Calculated properties

glassy InGaZnO4, Zn atom (bonded to 4 O; 3.74 Å from the defect) at an O vacancy holding one H (charge +1; as H on metal; the missing O was bonded to 1 Ga and 2 Zn; nearest metals Zn at 1.9 Å, Zn at 2.1 Å, Ga at 2.1 Å, Zn at 2.8 Å and In at 3.3 Å) by r²SCAN (remark: not checked against measurements; a learned potential made the glass; includes a lasting rearrangement of the glass; without the cell's charged background, about 0.2 eV higher per unit of positive charge; with the core hole its sign may differ) -> ΔE_B(Zn 1s, initial state) with respect to the pristine-film Zn average -0.09 eV, change in the atom's initial-state Zn 1s binding energy on introducing the defect 0.29 eV
a-InGaZnO (In:Ga:Zn = 5:1:6), Zn atom (bonded to 4 O; 3.85 Å from the defect) at an O vacancy holding one H (charge +1; as H on metal; the missing O was bonded to 1 In, 1 Ga and 1 Zn; nearest metals Ga at 1.8 Å, In at 2.0 Å, Zn at 2.8 Å, In at 3.4 Å and Zn at 3.7 Å) by r²SCAN (remark: not checked against measurements; a learned potential made the glass; without the cell's charged background, about 0.2 eV higher per unit of positive charge; with the core hole its sign may differ) -> ΔE_B(Zn 1s, initial state) with respect to the pristine-film Zn average -0.22 eV, change in the atom's initial-state Zn 1s binding energy on introducing the defect 0.09 eV
a-In-Zn-O (cation ratio In:Zn = 1:2), Zn atom (neighbours O at 1.95, 1.99, 2.06 and 2.09 Å; nearest metal Zn at 2.89 Å), undefected host, quenched structure no. 1 by r²SCAN (remark: not checked against measurements; a learned potential made the glass) -> ΔE_B(Zn 1s, initial state) with respect to the pristine-film Zn average 0.40 eV
a-InGaZnO (In:Ga:Zn = 1:3:6), Zn atom (bonded to 4 O; to 5 O without the defect; 2.47 Å from the defect) at an O vacancy holding one H (charge +1; as H on metal; the missing O was bonded to 2 Ga and 2 Zn; nearest metals Ga at 1.9 Å, Zn at 2.1 Å, Zn at 2.5 Å, Ga at 3.0 Å and Zn at 3.1 Å) by r²SCAN (remark: not checked against measurements; a learned potential made the glass; without the cell's charged background, about 0.2 eV higher per unit of positive charge; with the core hole its sign may differ) -> ΔE_B(Zn 1s, initial state) with respect to the pristine-film Zn average -0.13 eV, change in the atom's initial-state Zn 1s binding energy on introducing the defect 0.23 eV
a-InGaZnO (In:Ga:Zn = 2:1:2), Zn atom (bonded to 4 O; 2.76 Å from the defect) at interstitial H (charge +1; as a hydroxyl; nearest metals In at 2.6 Å, In at 2.7 Å, Zn at 2.7 Å, Zn at 2.8 Å and Zn at 3.0 Å) by r²SCAN (remark: not checked against measurements; a learned potential made the glass; without the cell's charged background, about 0.2 eV higher per unit of positive charge; with the core hole its sign may differ) -> ΔE_B(Zn 1s, initial state) with respect to the pristine-film Zn average -0.40 eV, change in the atom's initial-state Zn 1s binding energy on introducing the defect 0.06 eV
a-InGaZnO (In:Ga:Zn = 1:1:2), Zn atom (bonded to 4 O; 2.36 Å from the defect) at interstitial H (charge +1; as a hydroxyl; nearest metals Ga at 2.3 Å, Zn at 2.4 Å, Zn at 2.5 Å, Zn at 2.6 Å and In at 3.1 Å) by r²SCAN (remark: not checked against measurements; a learned potential made the glass; without the cell's charged background, about 0.2 eV higher per unit of positive charge; with the core hole its sign may differ) -> ΔE_B(Zn 1s, initial state) with respect to the pristine-film Zn average 0.31 eV, change in the atom's initial-state Zn 1s binding energy on introducing the defect 0.46 eV
amorphous In-Ga-Zn oxide (In:Ga:Zn = 3:1:2), Zn atom (bonded to 4 O; 3.81 Å from the defect) at an O vacancy (charge 0; the missing O was bonded to 1 In, 2 Ga and 1 Zn; nearest metals In at 1.7 Å, Ga at 2.0 Å, Zn at 2.1 Å, Ga at 2.2 Å and In at 3.7 Å) by r²SCAN (remark: not checked against measurements; a learned potential made the glass; it may ionize in a larger cell; with the core hole its sign may differ) -> ΔE_B(Zn 1s, initial state) with respect to the pristine-film Zn average -0.31 eV, change in the atom's initial-state Zn 1s binding energy on introducing the defect -0.05 eV
a-InGaZnO (In:Ga:Zn = 4:2:3), Zn atom (bonded to 4 O; 3.47 Å from the defect) at an O vacancy holding one H (charge -1; as H on metal; the missing O was bonded to 2 In and 1 Ga; nearest metals In at 1.9 Å, In at 2.1 Å, Ga at 2.9 Å, In at 3.1 Å and Ga at 3.2 Å) by r²SCAN (remark: not checked against measurements; a learned potential made the glass; it may ionize in a larger cell; metals trap two of the electrons, and in HSE06 such forms are almost never as stable as charge +1; includes a lasting rearrangement of the glass; without the cell's charged background, about 0.2 eV higher per unit of positive charge; with the core hole its sign may differ) -> ΔE_B(Zn 1s, initial state) with respect to the pristine-film Zn average -0.17 eV, change in the atom's initial-state Zn 1s binding energy on introducing the defect 0.00 eV
amorphous Ga-Zn oxide (Ga:Zn = 1:5), Zn atom (neighbours O at 1.96, 1.97, 1.99 and 2.03 Å; nearest metal Zn at 2.63 Å; 2.59 Å from the defect) at interstitial H (charge +1; as a hydroxyl; nearest metals Zn at 2.4 Å, Zn at 2.6 Å, Zn at 2.6 Å, Zn at 2.6 Å and Zn at 2.7 Å) by r²SCAN (remark: not checked against measurements; a learned potential made the glass; without the cell's charged background, about 0.2 eV higher per unit of positive charge; with the core hole its sign may differ) -> ΔE_B(Zn 1s, initial state) with respect to the pristine-film Zn average -0.10 eV, change in the atom's initial-state Zn 1s binding energy on introducing the defect 0.39 eV
a-In-Zn-O (cation ratio In:Zn = 1:1), Zn atom (bonded to 4 O; 2.59 Å from the defect) at interstitial H (charge -1; as a hydroxyl; nearest metals Zn at 2.4 Å, Zn at 2.6 Å, Zn at 2.7 Å, Zn at 2.7 Å and Zn at 2.9 Å) by r²SCAN (remark: not checked against measurements; a learned potential made the glass; it may ionize in a larger cell; metals trap two of the electrons, and in HSE06 such forms are almost never as stable as charge +1; includes a lasting rearrangement of the glass; without the cell's charged background, about 0.2 eV higher per unit of positive charge; with the core hole its sign may differ) -> ΔE_B(Zn 1s, initial state) with respect to the pristine-film Zn average 0.17 eV, change in the atom's initial-state Zn 1s binding energy on introducing the defect -0.05 eV
a-Ga-Zn-O (cation ratio Ga:Zn = 1:2), Zn atom (bonded to 4 O; 2.87 Å from the defect) at an O vacancy (charge +2; the missing O was bonded to 4 Zn; nearest metals Zn at 2.1 Å, Zn at 2.4 Å, Zn at 2.5 Å, Zn at 2.9 Å and Ga at 3.0 Å) by r²SCAN (remark: not checked against measurements; a learned potential made the glass; includes a lasting rearrangement of the glass; without the cell's charged background, about 0.2 eV higher per unit of positive charge; with the core hole its sign may differ) -> ΔE_B(Zn 1s, initial state) with respect to the pristine-film Zn average 0.03 eV, change in the atom's initial-state Zn 1s binding energy on introducing the defect 0.30 eV
a-Ga-Zn-O (cation ratio Ga:Zn = 1:1), Zn atom (bonded to 4 O; 3.77 Å from the defect) at interstitial H (charge -1; as a hydroxyl; nearest metals Ga at 2.2 Å, Ga at 2.4 Å, Zn at 2.4 Å, Zn at 2.6 Å and Zn at 2.7 Å) by r²SCAN (remark: not checked against measurements; a learned potential made the glass; metals trap two of the electrons, and in HSE06 such forms are almost never as stable as charge +1; includes a lasting rearrangement of the glass; without the cell's charged background, about 0.2 eV higher per unit of positive charge; with the core hole its sign may differ) -> ΔE_B(Zn 1s, initial state) with respect to the pristine-film Zn average 0.01 eV, change in the atom's initial-state Zn 1s binding energy on introducing the defect -0.10 eV
a-InGaZnO (In:Ga:Zn = 2:3:1), Zn atom (bonded to 4 O; 3.48 Å from the defect) at an O vacancy holding one H (charge +1; as H on metal; the missing O was bonded to 1 In and 2 Ga; nearest metals Ga at 2.0 Å, In at 2.0 Å, Ga at 2.4 Å, Ga at 3.5 Å and Zn at 3.5 Å) by r²SCAN (remark: not checked against measurements; a learned potential made the glass; without the cell's charged background, about 0.2 eV higher per unit of positive charge; with the core hole its sign may differ) -> ΔE_B(Zn 1s, initial state) with respect to the pristine-film Zn average -0.26 eV, change in the atom's initial-state Zn 1s binding energy on introducing the defect 0.04 eV
amorphous In-Zn oxide (In:Zn = 1:3), Zn atom (bonded to 4 O; 3.96 Å from the defect) at an O vacancy (charge +2; the missing O was bonded to 3 In and 1 Zn; nearest metals Zn at 1.7 Å, In at 2.6 Å, In at 2.7 Å, In at 2.8 Å and Zn at 3.2 Å) by r²SCAN (remark: not checked against measurements; a learned potential made the glass; includes a lasting rearrangement of the glass; without the cell's charged background, about 0.2 eV higher per unit of positive charge; with the core hole its sign may differ) -> ΔE_B(Zn 1s, initial state) with respect to the pristine-film Zn average 0.12 eV, change in the atom's initial-state Zn 1s binding energy on introducing the defect 0.24 eV
a-In-Zn-O (cation ratio In:Zn = 1:5), Zn atom (bonded to 4 O; 3.55 Å from the defect) at an O vacancy holding one H (charge +1; as H on metal; the missing O was bonded to 3 In; nearest metals In at 2.1 Å, In at 2.2 Å, In at 2.9 Å, In at 3.5 Å and Zn at 3.6 Å) by r²SCAN (remark: not checked against measurements; a learned potential made the glass; without the cell's charged background, about 0.2 eV higher per unit of positive charge; with the core hole its sign may differ) -> ΔE_B(Zn 1s, initial state) with respect to the pristine-film Zn average -0.22 eV, change in the atom's initial-state Zn 1s binding energy on introducing the defect -0.15 eV
amorphous In-Ga-Zn oxide (In:Ga:Zn = 1:1:4), Zn atom (bonded to 4 O; 2.68 Å from the defect) at an O vacancy holding two H (charge 0; as two H on metals; the missing O was bonded to 2 Ga and 1 Zn; nearest metals Zn at 1.9 Å, Ga at 1.9 Å, Ga at 2.1 Å, Ga at 3.0 Å and Ga at 3.1 Å) by r²SCAN (remark: not checked against measurements; a learned potential made the glass; includes a lasting rearrangement of the glass; with the core hole its sign may differ) -> ΔE_B(Zn 1s, initial state) with respect to the pristine-film Zn average 0.28 eV, change in the atom's initial-state Zn 1s binding energy on introducing the defect 0.00 eV